## tetragonal Ag4Cu in No. 123
DFT-LDA results
remark: doubtful: it includes the strain energy of another functional's geometry
ΔHf: 0.07 eV/atom

## orthorhombic MnFe5CoNi in No. 71, neutral vacant Ni site (Va_Ni), 32 atoms per supercell
r2SCAN meta-GGA results
density of states within about 0.4 eV of the Fermi energy: 0.661 states/eV per atom
spin polarisation near the Fermi level: -49.78 %
net μ_spin per cell: 77.57 μB
largest local spin magnetic moment μ_spin: 3.193 μB

## tetragonal RbLiCl2 in No. 129, (100) face, thickness t = 7.1 Å
r²SCAN+rVV10 results
ionization potential (IP): 6.57 eV

## monoclinic Sr4Cu2Al3 in No. 12
r2SCAN meta-GGA results
remark: without LO-TO splitting
highest Γ-point phonon frequency: 306 cm-1

## tetragonal Sr2Zn3As2O2 in No. 139, (100) face, thickness t = 4.1 Å
DFT (PBEsol) results
theoretical energy gap: 0.50 eV

## tetragonal Ba8Ca in No. 139, (100) face, thickness t = 19.1 Å
r2SCAN meta-GGA results
⟨dNN⟩: 4.285 Å
slab thickness between the outermost nuclei: 17.55 Å
shortest interatomic distance: 4.189 Å

## rhombohedral Mg3RuO6 in No. 148, substitutional Os on the Ru site (Os_Ru) (site 2 of 2), 1 in every 4 substituted
r2SCAN meta-GGA results
a-axis length: 8.568 Å
lattice constant c: 10.20 Å
average distance from the dopant site to its 6 nearest neighbors: 1.854 Å
relative change in mean atomic volume: 1.179 %

## orthorhombic In6AlPAs6 in No. 44, substitutional Si on the As site (Si_As) (site 3 of 3), 1 in every 12 substituted
HSE06 hybrid DFT results
remark: doubtful: it includes the strain energy of another functional's geometry
substitution energy E_sub: 2.03 eV

## rhombohedral Sc5C in No. 166, substitutional O on the C site (O_C), 1 in every 4 substituted
HSE06 hybrid DFT results
substitution energy E_sub: -4.68 eV

## Co4Ni in C2/m, (100) surface, 10.6 Å film
PBEsol+SOC results
density of states within about 0.2 eV of the Fermi energy: 1.140 states/eV per atom
largest local spin magnetic moment μ_spin: 1.811 μB
largest orbital moment magnitude on any atom: 0.112 μB

## monoclinic Hf2Mo3Si4 in No. 14
DFT (PBEsol) results
Debye temperature ΘD from the average sound velocity: 454.2 K

## In3Ga3WO12 in R3, neutral Ga vacancy, 38-atom cell
r2SCAN meta-GGA results
net μ_spin per cell: 3 μB
largest local spin magnetic moment μ_spin: 0.854 μB

## rhombohedral Ti4C3O in No. 166, neutral vacant Ti site (Va_Ti) (next to 6 C), relative to the pure elements, supercell of 32 atoms
r2SCAN meta-GGA results
formation energy: 6.98 eV

## trigonal La3ZnIn2 in No. 164
MACE-MPA-0 (machine-learned potential) results
remark: without LO-TO splitting
highest Γ-point phonon frequency: 124 cm-1

## cubic WFe3 in No. 221, (111) face, thickness t = 6.2 Å
MACE-MPA-0 (machine-learned potential) results
E_surf: 2.64 J m⁻²

## monoclinic GaSiSn2Bi2 in No. 6
DFT-LDA results
V/N: 24.2 Å³/atom